When GaInTeO6 in P-31c (300 K) is calculated with r²SCAN, the frequency below which heat is carried in 100 nm grains (50%) is 97 cm-1 and the frequency below which heat is carried in 100 nm grains (90%) is 239 cm-1.